Compound, Space group, System, Functional, Remark, Result
rhodium aluminide, "Pm-3m, no. 221", "copper diffusion via vacancies, on Al's site, paired with a vacancy of Al, rich limits set by the pure elements or spontaneous vacancies, ignoring other compounds", RPBE on r2SCAN geometries, the same calculation in r2SCAN missed its lab check; diffusion in real samples may be far faster, Q with thermal equilibrium vacancies (Rh-rich limit) 2.27 eV; Q with thermal equilibrium vacancies (Al-rich limit) 3.85 eV
quartz (silica), "P3221, no. 154", "tin-vacancy pair (Sn_Si–Va_Si), net spin 0 μB at charge -2 and 1 μB at charge -3", r2SCAN, the same atoms are lower as another defect; a lower electronic state was found; it has rearranged away from the named sites; one charge is never the lowest (negative U); an unsure charge correction; from an extrapolated curve; such values missed their lab check, "reorganization energy in charge state -3, from the optimized geometry of charge state -2 3.39 eV"
HfF4(-111), -, "reaction Hf(OCH3)2* + 2 F* → Hf vacancy + HfF2(OCH3)2(g) at a top Hf atom (originally bonded to 6 F), 1.78 nm² cell", r2SCAN+rVV10, not checked against measurements; a state may be metastable, energy to desorb the etch product 3.48 eV
C-type yttrium oxide, -, "substitutional antimony on the yttrium site (Sb_Y), on the Y site with 6 O neighbours at a mean 2.28 Å, net spin 0 μB at charge -2 and 1 μB at charge -3", HSE06, it has rearranged away from the named sites; one charge is never the lowest (negative U); one vibration describes it poorly; the host also self-traps holes; such values missed their lab check, emission linewidth at 0 K for hole capture by the -3 charge state 0.43 eV
H-passivated Si0.5Ge0.5(100)-2×1 (1 H/dimer atom) at an added O coverage of 6.5 atoms nm⁻², -, 1.23 nm² cell, HSE06//r2SCAN+rVV10, "a rebuilt layer, which a real surface needn't reach; one random arrangement of the alloy; r2SCAN+rVV10 missed its lab check on level shifts", ΔE_vac vs. the unmodified surface (referenced to the potential deep in the slab) 0.19 eV
β-Si3N4(0001) terminated with 6.0 NH2/nm² and 6.0 NH/nm², -, "etch step (*N)2(*NH)SiF + HF(g) → (*N)(*NH)SiF2 + *NH (HF breaking the Si-N back bond (to *N)), 1.50 nm² cell", transition-state theory on ωB97M-V//r2SCAN+rVV10, r2SCAN+rVV10 missed its lab check on barriers, log10 of the reaction rate per free site (s⁻¹) from the gas at 1 Torr and 250 °C -4.6; log10 of the reaction rate per free site (s⁻¹) from the gas at 1 Torr and 600 °C -2.0; log10 of the rate constant (s⁻¹) from the adsorbed state at 25 °C -10.2; log10 of the rate constant (s⁻¹) from the adsorbed state at 250 °C -0.6; log10 of the rate constant (s⁻¹) from the adsorbed state at 600 °C 4.5
magnesium oxide, -, "titanium-vacancy pair (Ti_Mg–Va_O), charge +1, spin 1/2, about C2v symmetry, nucleus: O with 6 Mg at 2.07 to 2.11 Å, 4.67 Å from the atom with the most spin, mean of 2 alike", DD-PBE0 on HSE06 geometries, -, ¹⁷O A_iso 2.47 MHz; anisotropic ¹⁷O hyperfine coupling constant b (A∥ = a + 2b) 0.22 MHz; ¹⁷O nuclear quadrupole coupling e²Qq/h -0.27 MHz; integrated spin magnetization in the atom's Voronoi volume -0.002 electrons
"shorted SrRuO3(001)/PbTiO3(001)/SrRuO3(001) MFM stack (tetragonal P4mm ferroelectric, RuO2 electrode termination)", -, "17 cation planes thick, ending in PbO, cubic perovskite SrRuO3 strained to fit the film, abrupt single-domain model, with La in place of all the outermost cations at its top interface, polarized away from the top interface, reached by spontaneous reversal from the opposite polarity", LDA on r2SCAN+rVV10 geometries, "not checked against measurements; sensitive to spin; carriers spilled into the film in r2SCAN+rVV10, so barriers and fields reflect a pinned band edge, not the interface; a band edge is near the Fermi level in r2SCAN+rVV10, so carriers may spill into the film in the reference capacitor", shift of the top interface's electron barrier from the stoichiometric interface's (with the stoichiometric capacitor polarized the opposite way) 0.62 eV
ClF3 on substrate-free monolayer h-BN, -, "coverage 0.74 per nm², intact", rev-vdW-DF2//r2SCAN+rVV10, not checked against measurements, adsorption energy (negative if bound) -0.41 eV
W-O bond breaking by HF2⁻(aq) in WO3 modeled as a WO2(OH)-OWO2OH cluster, -, "4 further explicit waters, etchant at 1 mol/L, a path on which the metal first binds the new group", ωB97M-V/C-PCM//B3LYP-D4, "this method missed its lab check; the change with temperature is unreliable; the metal has fewer neighbors than in many solids, so may react far more easily than its film; the metal may hold too few waters; ωB97M-V's barriers on metals are below measured ones; forms with a further bridge, which can be much lower, were left out", per-bond log10 TST rate (rate in s⁻¹) for 1 M etchant at T = 80 °C 2.2
cristobalite-like GeSe2, I-42d, Au on Ge's site, r2SCAN+rVV10 with HSE06 band edges, "spin-orbit coupling matters here, and is left out; less sure for a partly filled d or f shell; a charge may not be stable", double donor level (2+/+) above Ev 0.06 eV; double donor level (2+/+) below Ec 2.32 eV; triple acceptor level (2−/3−) above Ev 2.21 eV; triple acceptor level (2−/3−) below Ec 0.16 eV
amorphous GeSe, -, "reaction Ge-Ge + HF → Ge-F + H-Ge of one molecule with one Ge-Ge bond, at one 2.62 Å bond picked for a low transition state, with the attacked Ge bonded to 2 Se and 2 Ge, and the leaving Ge to 1 Se and 2 Ge at angles of 81° and 101° to the bond", transition-state theory on r2SCAN+rVV10, not checked against measurements; a learned potential made the glass; other bonds change too; may be several orders of magnitude too high; no tunnelling or back reaction, "log10 rate coefficient (s⁻¹, molecule already at the bond, 25 °C) 3.2; log10 of the reaction rate per bond in s⁻¹ at 25 °C, in equilibrium with the gas at 1 bar -7.9"